Calculated properties

Compound & Symmetry & Method & Remark & Energy relative to the R-3m structure [meV/atom] \\
\hline
AgAlS$_{2}$ & P3m1, #156 & SCAN & doubtful: it includes the strain energy of another functional's geometry & 26.13 \\
MgCdO$_{2}$ & R3m, #160 & RPA@r2SCAN & - & 93.25 \\
Y2C & P63/mmc & HSE06 hybrid DFT & doubtful: it includes the strain energy of another functional's geometry & 40.91 \\